compound & system & functional & remark & classical barrier for hole capture at charge state +1 (configuration-coordinate diagram) [eV] \\
\hline
β-Ga$_{2}$O$_{3}$ & substitutional Na on the Ga site (NaGa), Ga site surrounded by 6 O atoms averaging 2.00 Å away, m$_{tot}$(q = +2) = 2 μB, m$_{tot}$(q = +1) = 1 μB & r2SCAN & one charge would lose its carrier to a band; the host also self-traps holes; such barriers missed their lab check, and real ones can be far lower & 0.23 \\